{"compound": "CrMnRh4Al2", "space_group": "P4/mmm", "method": "GGA-PBEsol", "density of states N(E) averaged over approximately E_F ± 0.2 eV [states/eV per atom]": 0.555, "spin polarization P close to the Fermi level [%]": 85.46, "largest single-site spin moment (m_max) [Bohr magnetons]": 3.540, "magnetocrystalline anisotropy per atom (positive favours an easy axis over an easy plane) [meV/atom]": -0.016, "magnetocrystalline anisotropy energy density (positive for an easy axis) [MJ/m³]": -0.187, "orbital moment of the most magnetic element [Bohr magnetons]": 0.021}
{"compound": "cubic ZrFe2Sn", "space_group": "Fm-3m", "method": "r²SCAN", "remark": "doubtful: a missing or small moment may come from starting with too little spin, or none", "elastic constant C44 [GPa]": 116.2}
{"compound": "tetragonal Rb4HfS4", "space_group": "I-42m", "method": "MS-PBEl", "remark": "doubtful: it includes the strain energy of another functional's geometry", "formation energy [eV/atom]": -1.4}
{"compound": "trigonal SrBi2O6", "space_group": "P-31m", "system": "+3% strain along [11-20], no Poisson relaxation", "method": "DD-r²SCANH", "calculated minimum direct energy gap [eV]": 3.286, "median photon energy of the optical transitions [eV]": 9.149}
{"compound": "Cs", "space_group": "Im-3m", "method": "r²SCAN", "calculated electronic band gap [eV]": 0.0, "experimental value": "band gap 0 eV (bcc, a metal, no gap)"}
{"compound": "monoclinic C5H8F4N2O", "space_group": "C2/c", "method": "LDA", "calculated electronic band gap [eV]": 4.0}
{"compound": "tetragonal Zn5In2S8", "space_group": "I-4m2", "system": "-1.6% uniaxial deformation along [110]", "method": "r²SCAN", "effective mass of electrons [m0]": 0.20}
{"compound": "orthorhombic HfTaW2Si4", "space_group": "Pmmm", "method": "PET-OMat-S (machine-learned potential)", "V/N [A^3/atom]": 16}